lanthanum osmium gallium boride (LaOs2Ga2B) (P4/mmm, no. 123) was studied in r²SCAN, where its density equals 11.17 g/cc, its formation energy ΔEcp relative to the most competing phases equals -52 meV per atom and its DOS(EF) equals 0.177 per eV per atom.
Within r2SCAN+rVV10, Si4B28O29S14 (P1, no. 1) is found to have a density of 2.37 g/cc, a formation energy ΔEcp relative to the most competing phases of 50 meV per atom and an atomization energy per atom of 6.11 eV/atom.
LiNiPtGe (Pmmm) was studied in r²SCAN, where its density equals 11.02 g/cc, its atomization energy per atom equals 4.41 eV/atom and its DOS(EF) equals 0.25 per eV per atom.
silver mercury sulfide (Ag2Hg3S4) (Pban, no. 50) was studied in r2SCAN+rVV10, where its density equals 6.86 g/cc, its formation energy ΔEcp relative to the most competing phases equals 75 meV per atom and its atomization energy per atom equals 2.44 eV/atom.